{"compound": "perovskite BaTiO3 with 2 Ta for Ti and 1 Ba vacancy in 8 formula units", "system": "lowest arrangement found, stress-free, space group Cm, pseudocubic axes a ≤ b ≤ c", "method": "DFT-LDA", "remark": "the same calculation in r2SCAN+rVV10 missed its lab check; the cell is polar, so this may be a frozen ferroelectric's response", "soft phonon frequency for polarization along a [cm^-1]": 163, "soft-mode frequency (E ∥ b) [cm^-1]": 163, "soft TO mode frequency for E ∥ c [cm^-1]": 126, "soft-mode fraction of the ionic dielectric constant along a": 0.20, "soft-mode share of the b-axis lattice permittivity": 0.20, "ratio of the soft-mode dielectric strength to the ionic permittivity along c": 0.13}